First-principles data

## a Ge vacancy near the interface of pseudomorphic Si0.75Ge0.25 on Si(001), 0.7 Å into the Si0.75Ge0.25 from interface 1, at a site bonded to 4 Si
HSE06 results
remark: one site in one model; the defect moves or rebonds away from this site; this method missed its lab check
vertical CTL from q = -1 to q = -2 with respect to the Si0.75Ge0.25 VBM: 0.96 eV
vertical CTL from q = -2 to q = -1 with respect to the Si0.75Ge0.25 VBM: 0.47 eV
mass-weighted distortion ΔQ (-1/-2): 7.4 amu^½ Å